Formula, Space group, Case, Functional, Remark, Result, observed
Al2Ni3Co2(100) surface, C2/m, slab thickness = 7.5 Å, HSE06, "doubtful: the cells may be in different spin or electronic states, so their differences needn't come from the stated change", net magnetization 0.7 μB per atom, -
RuCoGaSi, F-43m, "neutral Co vacancy, 32-atom cell", HISS, -, density of states within about 0.4 eV of the Fermi energy 0.183 states/eV per atom, -
NiCo5Mn6, Immm, -, PBEsol, -, net magnetization 2.1 μB per atom, -
Ta2CN, P-6m2, "neutral Ta vacancy, 36-atom cell", r2SCAN, -, average nearest-neighbor outward relaxation at the defect site 0.131 Å; displacement d_max of the most displaced host atom 0.170 Å, -
CuNi2Ti(100) surface, Pmmn, slab thickness = 6.3 Å, HSE06, -, density of states within about 0.2 eV of the Fermi energy 0.293 states/eV per atom, -
PdPtNi2GeTi, P4mm, -, LDA, "doubtful: the average over energy may be far from the value at the Fermi level itself, and can even change the other way", density of states within about 0.4 eV of the Fermi energy 0.490 states/eV per atom, -
MnAl5, P-62m, -, r2SCAN, -, volume 14 Å^3/atom, -
Ir2HfSc, -, "(100) film, parent-cubic {110} orientation, thickness of about 9 Å, with replacement of the outermost iridium by copper", PBEsol, doubtful, density of states within about 0.2 eV of the Fermi energy 0.912 states/eV per atom, -
Ga4Sr3(100) surface, Immm, slab thickness = 10.7 Å, PBEsol, -, surface energy σ 0.9 J/m2, -
Co5Sn7, I4mm, "Ru substituting for Co (9-fold site), 1 in 15", r2SCAN, -, substitutional energy -0.2 eV, -
ordered AgGa0.5Al0.5O2, I-4, -, PBEsol, doubtful: the gap is so narrow that the bands may be inverted, effective mass of electrons 0.23 mₑ, -
In2MgSr3, -, "(110) film, roughly 9 Å in thickness, outermost In sites occupied by Al", r2SCAN, doubtful, density of states within about 0.2 eV of the Fermi energy 0.832 states/eV per atom, -
Ag3SeF2, Immm, -, SevenNet-0 (machine-learned potential), doubtful: it relaxed to a cell whose proportions differ from the given one's by over 8%, G_Hill 6.77 GPa; E_VRH 19.45 GPa; isotropic Poisson ratio (VRH) 0.436; longitudinal sound velocity v_l (polycrystalline) 2.909 km/s; polycrystalline shear wave velocity 0.981 km/s; θ_D from elastic constants 128.4 K, -
Co3Si, P63/mmc, "Cu_Co center, substitution level 1/18", PBEsol, -, density of states within about 0.4 eV of the Fermi energy 1.331 states/eV per atom, -
Ba5SrS4O2, C2/m, -, HSE06, -, E_f -2.3 eV atom⁻¹, -
InAt3, C2/m, "sheet, 1 layer thick", HSE06+D3, -, calculated direct band gap 2.364 eV; reciprocal of the direction-averaged inverse hole effective mass 0.477 mₑ, -
LaCrS3, Pnma, "(001) surface, 6.5 Å film", r2SCAN+rVV10, -, net magnetization 0.6 μB per atom, -
SnTi2TaSe8, P3m1, "neutral V_Se center (site 2 of 8), 36-atom host supercell, chemical potentials taken from the elemental phases", r2SCAN+D3(BJ), -, ΔE_f 1.4 eV, -
Ba5Al5Si, P-6m2, -, OFR2, doubtful, density of states within about 0.4 eV of the Fermi energy 0.447 states/eV per atom, -
Al8N2P4SbAs, Amm2, -, PET-OMAD-S (machine-learned potential), -, volume 18 Å^3/atom, -
D03 Fe3Ge, -, -, HSE06, -, calculated energy band gap 0.0 eV, -
Ba5Bi2O2, C2/m, "(110) surface, 10.3 Å film", HSE06, -, surface energy σ 0.4 J/m2, -
cubic aluminum phosphide, -, -, OFR2, -, calculated largest E_g near the Fermi energy 1.687 eV; calculated energy gap between occupied and unoccupied states 1.687 eV, "band gap 2.45 eV (zincblende, 298 K, indirect)"
SnInCu2(100) surface, Pmmn, slab thickness = 8.1 Å, PBEsol, -, surface energy σ 1.0 J/m2, -